Simulation summary

Crystal	Functional	Remark	Oxygen coverage [ML]
oxygen left on a one-atom-thick platinum overlayer on the (0001) face of ruthenium by an exposure of 1 L to O$_{2}$ at 450 K	kinetic Monte Carlo on PET-MAD (a learned potential)	-	0.27
oxygen on Pt(111) at +2% strain, after 1000 L of O2 at 250 K	kinetic Monte Carlo on BEEF-vdW (Quantum ESPRESSO)	-	0.25
oxygen on Rh(111), after 1000 L of O2 at 250 K	kinetic Monte Carlo on r2SCAN (VASP)	-	0.49
O on Ru(0001) exposed to 1000 L O$_{2}$ at 700 K	kinetic Monte Carlo on BEEF-vdW (VASP)	-	0.82
oxygen left on a one-atom-thick platinum overlayer on the (111) face of iridium by an exposure of 100 L to O$_{2}$ at 300 K	kinetic Monte Carlo on PET-MAD (a learned potential)	-	0.50
O on Pd(111) exposed to 30 L O$_{2}$ at 200 K	kinetic Monte Carlo on r2SCAN (our DFT code)	-	0.20
oxygen left on a one-atom-thick palladium overlayer on the (111) face of gold by an exposure of 3 L to O$_{2}$ at 350 K	kinetic Monte Carlo on PET-MAD (a learned potential)	-	0.54
O on Re(0001) exposed to 1000 L O$_{2}$ at 450 K	kinetic Monte Carlo on the mean of r2SCAN and BEEF-vdW	a saddle wasn't confirmed	0.74
O on Co(0001) exposed to 3 L O$_{2}$ at 300 K	kinetic Monte Carlo on the mean of r2SCAN and BEEF-vdW	a bulk oxide is more stable	0.31